{"formula": "thermally activated ALD of NiSi on nickel/silicon-terminated NiSi(111) from the diazadiene complex [Ni(iPr-dad)2], followed by Si₂Cl₆ and finally H₂", "case": "doses: 10 Pa for 2 s then 100 Pa for 10 s then 100 Pa for 10 s, with 5 s purges, iPr-dad: 1,4-diisopropyl-1,4-diazabutadiene", "xc": "a mean-field microkinetic model on optB88-vdW//rev-vdW-DF2 (worse than guessing on published processes)", "remark": "this model missed its lab check; growth from the precursor alone may be false; the model has no sink for the precursor's carbon, so any that stays limits growth; no growth of NiSi, with solid C favoured; that may be false, as this functional puts deposition too far uphill; not yet steady", "net Ni growth per cycle at 300 °C [atoms/nm²]": 0.027, "net Si growth per cycle at 300 °C [atoms/nm²]": 0.0070}
{"formula": "thermal ALD of Ni2Si on Ni-terminated δ-Ni2Si(100) (axes b < a < c) from Ni(EtCp)2, then Si2Cl6, then H2", "case": "doses: 10 Pa for 2 s then 100 Pa for 10 s then 100 Pa for 10 s, with 5 s purges", "xc": "a mean-field microkinetic model on rev-vdW-DF2 (worse than guessing on published processes)", "remark": "this model missed its lab check; growth from the precursor alone may be false; the model has no sink for the precursor's carbon, so any that stays limits growth; unlimited, CVD-like growth from an endless supply of gas, off the film's composition, with solid C favoured", "net Ni growth per cycle at 200 °C [atoms/nm²]": 0.34, "net Si growth per cycle at 200 °C [atoms/nm²]": 0.33, "net Ni growth per cycle at 400 °C [atoms/nm²]": 33, "net Si growth per cycle at 400 °C [atoms/nm²]": 2.2}
{"formula": "thermal ALD recipe for NiSi₂ that doses cyclopentadienyl allyl nickel and then SiH₂Cl₂ onto the Si-terminated NiSi₂(111) substrate", "case": "doses: 10 Pa for 2 s then 100 Pa for 10 s, with 5 s purges", "xc": "a mean-field microkinetic model on r2SCAN+rVV10//rev-vdW-DF2 (worse than guessing on published processes)", "remark": "this model missed its lab check; growth from the precursor alone may be false; the model has no sink for the precursor's carbon, so any that stays limits growth; some by-products' volatility is assumed; saturation is unsure, as dense layers rebuild the surface; no growth of NiSi2, with solid C favoured; that may be false, as this functional puts deposition too far uphill; not yet steady", "net Ni growth per cycle at 100 °C [atoms/nm²]": 0.00, "net Si growth per cycle at 100 °C [atoms/nm²]": 0.00, "net Ni growth per cycle at 300 °C [atoms/nm²]": 0.0054, "net Si growth per cycle at 300 °C [atoms/nm²]": 0.00, "net Ni growth per cycle at 400 °C [atoms/nm²]": 0.012, "net Si growth per cycle at 400 °C [atoms/nm²]": 0.0057}